Simulation summary

When an Ag substitutional on Cd in Be4CdTe5 (I-4m2) is calculated with the study of a defect (r2SCAN+rVV10, against HSE06's band edges), the defect's formation energy in mid-gap, under the growth that favours it is -0.53 eV and the defect's formation energy in mid-gap on its cheapest site, under the growth that favours it is -0.53 eV.
We ran the study of a defect (r2SCAN+rVV10, against HSE06's band edges) on a Fe substitutional on As in GeAs4Se7 (P-3m1) and found that its defect's formation energy in mid-gap, under the growth that favours it is 0.03 eV.
When a Ge substitutional on Si in 2H-silicon carbide is calculated with the study of a defect (r2SCAN, against HSE06's band edges), the defect's formation energy in mid-gap, under the growth that favours it is 0.87 eV.
We ran the study of a defect (r2SCAN, against HSE06's band edges) on the Zn interstitial in wurtzite-stannite MgCu2SiS4 and found that its defect's formation energy in mid-gap, under the growth that favours it is 3.98 eV and its interstitial's formation energy in mid-gap, from its element is 2.83 eV.
When the Cl interstitial in β-arsenic telluride is calculated with the study of a defect (r2SCAN+rVV10, against HSE06's band edges), the defect's formation energy in mid-gap, under the growth that favours it is 1.33 eV and the interstitial's formation energy in mid-gap, from its element is 0.11 eV.
We ran the study of a defect (r2SCAN, against HSE06's band edges) on a Bi substitutional on vanadium in V2Zn4O9 (P2_1) and found that its defect's formation energy in mid-gap, under the growth that favours it is 2.70 eV.
When a Cr substitutional on Ti in TiGeO4 (Cmmm) is calculated with the study of a defect (r2SCAN, against HSE06's band edges), the defect's formation energy in mid-gap, under the growth that favours it is 0.20 eV.
When a Mg substitutional on Bi in Bi2La4O9 (P1) is calculated with the study of a defect (r2SCAN, against HSE06's band edges, with one trapped carrier's self-interaction removed), the defect's formation energy in mid-gap, under the growth that favours it is 0.76 eV.
We ran the study of a defect (r2SCAN, against HSE06's band edges, with one trapped carrier's self-interaction removed) on a Sb substitutional on S in calcium zinc oxysulfide (P6_3mc) and found that its defect's formation energy in mid-gap, under the growth that favours it is 1.79 eV.
When interstitial H in Ag2CuAsO4 (P1) is calculated with the study of a defect (r2SCAN, against HSE06's band edges), the defect's formation energy in mid-gap, under the growth that favours it is 0.82 eV.
When a Ca substitutional on La in La2BaO4 (Fd-3m) is calculated with the study of a defect (r2SCAN, against HSE06's band edges, with one trapped carrier's self-interaction removed), the defect's formation energy in mid-gap, under the growth that favours it is 0.07 eV.
We ran the study of a defect (r2SCAN, against HSE06's band edges, with one trapped carrier's self-interaction removed) on Na on Mg's site in Mg3BN3 (P4/mmm) and found that its defect's formation energy in mid-gap, under the growth that favours it is 0.54 eV and its defect's formation energy in mid-gap on its cheapest site, under the growth that favours it is 0.54 eV.
We ran the study of a defect (r2SCAN, against HSE06's band edges) on Rh on Ru's site in Ru2SeS3 (P21) and found that its defect's formation energy in mid-gap, under the growth that favours it is -0.65 eV and its defect's formation energy in mid-gap on its cheapest site, under the growth that favours it is -0.65 eV.
When Zn vacancy in SrZn2As2 (P-3m1) is calculated with the study of a defect (r2SCAN+rVV10, against HSE06's band edges), the defect's formation energy in mid-gap, under the growth that favours it is 0.54 eV.
When interstitial Cl in Cu2HgSnS4 (I-42m) is calculated with the study of a defect (r2SCAN, against HSE06's band edges), the defect's formation energy in mid-gap, under the growth that favours it is 2.67 eV and the interstitial's formation energy in mid-gap, from its element is 1.21 eV.
We ran the study of a defect (r2SCAN, against HSE06's band edges) on a Ga substitutional on Ge in In2ZnGeN4 (I-42m) and found that its defect's formation energy in mid-gap, under the growth that favours it is 1.39 eV.
We ran the study of a defect (r2SCAN, against HSE06's band edges) on Tc on Si's site in clinopyroxene ZnSiO3 (C2/c) and found that its defect's formation energy in mid-gap, under the growth that favours it is 1.93 eV.
When a N substitutional on Se in ordered MgSe0.75S0.25 (R3m) is calculated with the study of a defect (r2SCAN+rVV10, against HSE06's band edges, with one trapped carrier's self-interaction removed), the defect's formation energy in mid-gap, under the growth that favours it is 1.33 eV.
When a Co substitutional on Al in yttrium aluminium monoclinic (YAM) is calculated with the study of a defect (r2SCAN, against HSE06's band edges), the defect's formation energy in mid-gap, under the growth that favours it is 0.52 eV.
We ran the study of a defect (r2SCAN, against HSE06's band edges) on interstitial F in Ca6Si2O (P21/c) and found that its defect's formation energy in mid-gap, under the growth that favours it is 0.03 eV and its interstitial's formation energy in mid-gap, from its element is -6.34 eV.
When the Mg interstitial in Bi4SiSe7 (P-3m1) is calculated with the study of a defect (r2SCAN+rVV10, against HSE06's band edges), the defect's formation energy in mid-gap, under the growth that favours it is -0.19 eV and the interstitial's formation energy in mid-gap, from its element is -2.43 eV.
We ran the study of a defect (r2SCAN, against HSE06's band edges) on a Sb substitutional on Ge in Ca2Ge7O16 (P-4b2) and found that its defect's formation energy in mid-gap, under the growth that favours it is 0.31 eV.
We ran the study of a defect (r2SCAN, against HSE06's band edges) on a Fe substitutional on vanadium in zircon-type scandium vanadate (I4_1/amd) and found that its defect's formation energy in mid-gap, under the growth that favours it is 2.10 eV.
We ran the study of a defect (r2SCAN+rVV10, against HSE06's band edges) on the Cl interstitial in dry ice (carbon dioxide) and found that its defect's formation energy in mid-gap, under the growth that favours it is 3.22 eV and its interstitial's formation energy in mid-gap, from its element is 2.02 eV.
When the Li interstitial in zinc oxide is calculated with the study of a defect (r2SCAN, against HSE06's band edges), the defect's formation energy in mid-gap, under the growth that favours it is -0.25 eV and the interstitial's formation energy in mid-gap, from its element is -1.64 eV.
We ran the study of a defect (r2SCAN, against HSE06's band edges) on interstitial N in Y3Ga5O12 (Ia-3d) and found that its defect's formation energy in mid-gap, under the growth that favours it is 5.71 eV and its interstitial's formation energy in mid-gap, from its element is 4.68 eV.
We ran the study of a defect (r2SCAN, against HSE06's band edges) on Ni on a lattice site in gamma-boron and found that its defect's formation energy in mid-gap, under the growth that favours it is 1.79 eV.
We ran the study of a defect (r2SCAN, against HSE06's band edges) on the K interstitial in antifluorite magnesium silicide and found that its defect's formation energy in mid-gap, under the growth that favours it is 2.18 eV and its interstitial's formation energy in mid-gap, from its element is 2.18 eV.
When a Fe substitutional on In in ordered InSb0.5As0.5 (P-4m2) is calculated with the study of a defect (r2SCAN+rVV10, against HSE06's band edges), the defect's formation energy in mid-gap, under the growth that favours it is 1.14 eV.
We ran the study of a defect (r2SCAN+rVV10, against HSE06's band edges) on the H interstitial in SnAg2Te2S (Cmc2_1) and found that its defect's formation energy in mid-gap, under the growth that favours it is 1.34 eV.
We ran the study of a defect (r2SCAN+rVV10, against HSE06's band edges) on the Mg interstitial in Ag2GeTe2Se (Cmc2_1) and found that its defect's formation energy in mid-gap, under the growth that favours it is 1.56 eV and its interstitial's formation energy in mid-gap, from its element is -1.08 eV.
We ran the study of a defect (r2SCAN+rVV10, against HSE06's band edges) on a Li substitutional on Be in BeHg2Te3 (Cmc2_1) and found that its defect's formation energy in mid-gap, under the growth that favours it is 0.19 eV and its defect's formation energy in mid-gap on its cheapest site, under the growth that favours it is 0.19 eV.